Simulation summary

compound & system & functional & remark & result \\
\hline
gas-phase dissociation GeMe2(NMe2)⁺ → GeMe2 + NMe2⁺ (rearranged) & - & ωB97M-V//ωB97X-D3(BJ) & not checked against measurements; a structure keeps a stray imaginary mode & dissociation energy at 0 K 2.01 eV \\
gaseous SiF3(iPr-amd) & name: (N,N'-diisopropylacetamidinato)trifluorosilane & ωB97M-V without VV10//ωB97X-D3(BJ) & - & magnitude of the dipole moment 6.54 D \\